r2SCAN ΔSCF on r2SCAN+rVV10 geometries run on β-Ga2O3 (010) surface without adsorbates, surface Ga atom (bonded to 3 O, and to Cl of the adsorbate; 0.1 Å above the adsorbate-free surface's top heavy atom; Ga-O 1.77 to 1.91 Å, Ga-adsorbate Cl 2.30 Å; one of 2 alike) beside reacted ZrCl4 (split into Cl3Zr (on Ga and O) and Cl (on Ga)), surface concentration Γ = 0.73 nm⁻² (remark: its lab check passed, but had no case like this; the surface is metastable, as it has a lower form; other products may be lower) finished: core-level Ga 2p3/2 binding-energy shift (relative to the substrate's own line) = 0.12 eV, initial-state part of the Ga 2p3/2 shift (relative to the substrate's own line) = 0.21 eV, final-state (screening) part of the Ga 2p3/2 shift (relative to the substrate's own line) = -0.09 eV